## GdKSiTe4 (P21)
r2SCAN+rVV10 results
mean atoms-in-molecules (AIM) basin volume for K: 23.1 Å³
mean atoms-in-molecules (AIM) basin volume for Gd: 19.3 Å³
mean atoms-in-molecules (AIM) basin volume for Si: 14.9 Å³
mean atoms-in-molecules (AIM) basin volume for Te: 45.8 Å³

## NaPb2ICl4 (C2/m)
r2SCAN+rVV10 results
mean atoms-in-molecules (AIM) basin volume for Na: 9.9 Å³
mean atoms-in-molecules (AIM) basin volume for Pb: 23.5 Å³
mean atoms-in-molecules (AIM) basin volume for I: 41.8 Å³
mean atoms-in-molecules (AIM) basin volume for Cl: 30.5 Å³

## In5IrY (P4/mmm)
DFT-r2SCAN results
mean atoms-in-molecules (AIM) basin volume for Y: 16.9 Å³
mean atoms-in-molecules (AIM) basin volume for Ir: 24.7 Å³
mean atoms-in-molecules (AIM) basin volume for In: 23.8 Å³

## FeNa3S3 (P21/c)
DFT-r2SCAN results
mean atoms-in-molecules (AIM) basin volume for Na: 9.8 Å³
mean atoms-in-molecules (AIM) basin volume for Fe: 11.6 Å³
mean atoms-in-molecules (AIM) basin volume for S: 37.3 Å³

## Au5Rb4Cs3O2 (Immm)
DFT-r2SCAN results
mean atoms-in-molecules (AIM) basin volume for Cs: 36.3 Å³
mean atoms-in-molecules (AIM) basin volume for Rb: 28.3 Å³
mean atoms-in-molecules (AIM) basin volume for Au: 43.1 Å³
mean atoms-in-molecules (AIM) basin volume for O: 15.9 Å³

## K2C5O9N8 (P-1)
DFT-r2SCAN results
mean atoms-in-molecules (AIM) basin volume for K: 21.5 Å³
mean atoms-in-molecules (AIM) basin volume for C: 7.0 Å³
mean atoms-in-molecules (AIM) basin volume for O: 15.2 Å³
mean atoms-in-molecules (AIM) basin volume for N: 11.1 Å³

## RhPtF6 (P-1)
DFT-r2SCAN results
mean atoms-in-molecules (AIM) basin volume for Pt: 14.4 Å³
mean atoms-in-molecules (AIM) basin volume for Rh: 11.8 Å³
mean atoms-in-molecules (AIM) basin volume for F: 12.2 Å³

## MnRbH3 (P63/mmc)
DFT-r2SCAN results
mean atoms-in-molecules (AIM) basin volume for Rb: 29.6 Å³
mean atoms-in-molecules (AIM) basin volume for Mn: 13.0 Å³
mean atoms-in-molecules (AIM) basin volume for H: 13.1 Å³